DFT results

## Hg<sub>2</sub>In<sub>8</sub>SnSe<sub>3</sub>S<sub>13</sub> (space group R3m, No. 160)
hybrid DFT (HSE06) results
computed bandgap: 1.1 eV

## ordered LiSr<sub>0.5</sub>Ca<sub>0.5</sub>GaN<sub>2</sub> (space group P-1, No. 2)
PBE0 results
computed bandgap: 4.0 eV

## GdCrAs<sub>30</sub>Te<sub>16</sub>Se<sub>32</sub> (space group Cm, No. 8)
r2SCAN+rVV10 results
computed bandgap: 0.7 eV

## MoIr<sub>5</sub>Pt<sub>3</sub> (space group R-3m, No. 166)
DFT (PBEsol) results
computed bandgap: 0.0 eV